[r²SCAN+rVV10] bare Cu(111), HfCl4 adsorbed on a full inhibitor layer of ethanethiol (bound by EtSH → C2H5S* + ½ H2; 6.1 per nm²), 1.48 nm² cell: shortest distance from the molecule's Hf to an inhibitor's H = 2.91 Å, vertical position of the precursor's Hf atom relative to the topmost non-hydrogen atom of the unperturbed layer, positive above = 3.7 Å, q_Bader of the adsorbed molecule = -0.01 e